Computed values

| crystal | symmetry | system | theory | result |
|---|---|---|---|---|
| Cd4S3Te | R3m | - | Stillinger-Weber (force field) | lowest optical-branch frequency at the BZ center (negative for an imaginary mode) 49.63 cm^-1 |
| LuGaAl2O6 | R3m | - | MACE-MPA-0 (machine-learned potential) | lowest optical-branch frequency at the BZ center (negative for an imaginary mode) 88.98 cm^-1 |
| RbLi5Bi2 | P3m1 | - | PBEsol+D3(BJ) | lowest optical-branch frequency at the BZ center (negative for an imaginary mode) 27.84 cm^-1 |
| RbScO2 | P4/nmm | at 3 GPa | r2SCAN+D3(BJ) | lowest optical-branch frequency at the BZ center (negative for an imaginary mode) 75.78 cm^-1; average ε_∞ 3.180; n_∞ (orientational average) 1.783; refractive index difference n_e − n_o 0.066 |
| W8SiGe3 | P422 | - | MACE-MPA-0 (machine-learned potential) | lowest optical-branch frequency at the BZ center (negative for an imaginary mode) 44.50 cm^-1 |
| monoclinic ZrMo2O8 | C2/c | -2.4% uniaxial strain along [010], other dimensions held | DFT (r2SCAN) | lowest optical-branch frequency at the BZ center (negative for an imaginary mode) 62.13 cm^-1; average ε_∞ 4.641; n_∞ (orientational average) 2.154 |
| Ti3SSe5 | P3m1 | - | rVV10 | lowest optical-branch frequency at the BZ center (negative for an imaginary mode) 24.69 cm^-1 |
| Ca2In2S5 | P-3m1 | +0.8% biaxial strain in the (0001) plane | HSE06+D3 | lowest optical-branch frequency at the BZ center (negative for an imaginary mode) 25.03 cm^-1 |
| Li2Pb2S3 | C2/m | - | DFT (r2SCAN) | lowest optical-branch frequency at the BZ center (negative for an imaginary mode) 42.60 cm^-1 |
| MgNiTh2N4 | Pmm2 | - | PET-MAD-S 1.6 (machine-learned potential) | lowest optical-branch frequency at the BZ center (negative for an imaginary mode) 75.12 cm^-1 |
| CsLiZnS2 | I-4m2 | - | DFT (PBEsol) | lowest optical-branch frequency at the BZ center (negative for an imaginary mode) 64.07 cm^-1; lattice thermal conductivity at 300 K, averaged over x, y and z 2.656 W/(m·K); phonon thermal conductivity perpendicular to the c-axis at 300 K 3.217 W/(m·K); κ_L along the c axis at 300 K 1.536 W/(m·K); direction-averaged lattice contribution to the thermal conductivity at 300 K with every element isotopically pure 2.696 W/(m·K) |
| CaMg5As4 | P-3m1 | -4.5% biaxial strain in the (10-10) plane, other dimensions held | MACE-MPA-0 (machine-learned potential) | lowest optical-branch frequency at the BZ center (negative for an imaginary mode) 70.91 cm^-1 |
| BiN2F5 | Immm | +3.6% shear strain between [010] and [100] | HSE06+D3(BJ) | lowest optical-branch frequency at the BZ center (negative for an imaginary mode) 37.18 cm^-1 |
| BP | P42/mnm | - | DFT (r2SCAN) | lowest optical-branch frequency at the BZ center (negative for an imaginary mode) 96.27 cm^-1 |
| MnAl | Pm-3m | +1.6% biaxial strain in the (110) plane, other dimensions held | hybrid DFT (HSE06) | lowest optical-branch frequency at the BZ center (negative for an imaginary mode) 260.8 cm^-1 |
| AuCuIn2O4 | P-6m2 | - | PET-MAD-S 1.6 (machine-learned potential) | lowest optical-branch frequency at the BZ center (negative for an imaginary mode) 32.45 cm^-1; lattice thermal conductivity at 300 K, averaged over x, y and z 13.04 W/(m·K); phonon thermal conductivity perpendicular to the c-axis at 300 K 13.64 W/(m·K); κ_L along the c axis at 300 K 11.85 W/(m·K); direction-averaged lattice contribution to the thermal conductivity at 300 K with every element isotopically pure 13.13 W/(m·K) |
| Rb3RhH6 | Fm-3m | -0.8% uniaxial strain along [110] | DFT (r2SCAN) | lowest optical-branch frequency at the BZ center (negative for an imaginary mode) 77.54 cm^-1; average ε_∞ 3.219; n_∞ (orientational average) 1.794 |
| TlNbO3 | R3m | - | DFT (PBEsol) | lowest optical-branch frequency at the BZ center (negative for an imaginary mode) 104.8 cm^-1; average ε_∞ 6.990; n_∞ (orientational average) 2.644 |
| TiAl3-type TaPd3 | - | +1.2% uniaxial strain along [100] | DFT (PBEsol) | lowest optical-branch frequency at the BZ center (negative for an imaginary mode) 127.8 cm^-1 |
| TiO2 | R3m | - | DFT-LDA | lowest optical-branch frequency at the BZ center (negative for an imaginary mode) -270.3 cm^-1 |
| Mg2C3 | C2/m | - | optPBE-vdW | lowest optical-branch frequency at the BZ center (negative for an imaginary mode) 226.4 cm^-1 |
| MgPbSe2 | Pmn21 | - | DFT-LDA | lowest optical-branch frequency at the BZ center (negative for an imaginary mode) -25.61 cm^-1 |
| BiTeF | P3m1 | +1.6% uniaxial strain along [11-20] | rVV10 | lowest optical-branch frequency at the BZ center (negative for an imaginary mode) 71.91 cm^-1 |
| TiMo3S6Te2 | P3m1 | +3% biaxial strain in the (0001) plane | r2SCAN+D3(BJ) | lowest optical-branch frequency at the BZ center (negative for an imaginary mode) 17.02 cm^-1 |
| Sr3PBr3 | Pm-3m | - | PET-MAD-S 1.6 (machine-learned potential) | lowest optical-branch frequency at the BZ center (negative for an imaginary mode) 24.59 cm^-1 |
| Mo2S3Te | Pm | - | rVV10 | lowest optical-branch frequency at the BZ center (negative for an imaginary mode) 116.6 cm^-1 |
| SrPdAl3 | I4mm | +1.12% shear strain between [001] and [110] | DFT (PBEsol) | lowest optical-branch frequency at the BZ center (negative for an imaginary mode) 102.8 cm^-1 |
| Cd4S3Se | R3m | - | DFT (PBEsol) | lowest optical-branch frequency at the BZ center (negative for an imaginary mode) 29.45 cm^-1; lattice thermal conductivity at 300 K, averaged over x, y and z 8.260 W/(m·K); phonon thermal conductivity perpendicular to the c-axis at 300 K 8.812 W/(m·K); direction-averaged lattice contribution to the thermal conductivity at 300 K with every element isotopically pure 8.525 W/(m·K) |
| Hg2Zn4TeSSe4 | C2 | +1.2% shear strain between [100] and [010] | DFT (PBEsol) | lowest optical-branch frequency at the BZ center (negative for an imaginary mode) 23.15 cm^-1 |
| LiIrTe2 | P-3m1 | +4.5% shear strain between [11-20] and [1-100] | PET-OMAD-S (machine-learned potential) | lowest optical-branch frequency at the BZ center (negative for an imaginary mode) 141.6 cm^-1 |
| Na2GeMoN4 | I-4 | +1.6% uniaxial strain along [001], other dimensions held | DFT (r2SCAN) | lowest optical-branch frequency at the BZ center (negative for an imaginary mode) 126.5 cm^-1; average ε_∞ 5.199; n_∞ (orientational average) 2.280; refractive index difference n_e − n_o 0.042 |
| InGa2B2Sb5 | R3m | - | DFT (PBEsol) | lowest optical-branch frequency at the BZ center (negative for an imaginary mode) 28.98 cm^-1 |